First-principles data

Crystal; Symmetry; System; Theory; Result
MgZnCd5Te7; Cm, no. 8; 2 GPa; HSE; "a-axis length 32.30 Å; lattice constant b 4.519 Å; cell length c 6.385 Å; calculated density 5.615 g/cc; average nearest-neighbor distance 2.737 Å; minimum distance from Cd to its nearest neighbors 2.792 Å"
Ag3Ga; Pm-3m; -; LDA; "N(E) within ~0.2 eV of EF 0.312 states/eV per atom; average band velocity magnitude at EF 11.18 10⁵ m/s"